Formula	Functional	Remark	Stretched Sc-Br bond length in the TS geometry (bond breaking) [Å]	Aluminum-bromine distance in the activated complex (bond being formed) [Å]	Rigid-slab imaginary frequency at the first-order saddle point, given as a positive number [cm^-1]	net Bader charge of the adsorbate at the transition state [e]	Zero-point energy correction to the forward activation energy [eV]
the reaction Al(CH3)2* + ScBr3* → Al(CH3)2Br* + ScBr2* on Al/Sc-terminated Al3Sc(111)	rev-vdW-DF2	the saddle is only one stage's, and another may be higher; a lower path, on which other bonds change too, may exist; DFT didn't follow the whole path	4.05	2.39	38	-0.42	-0.02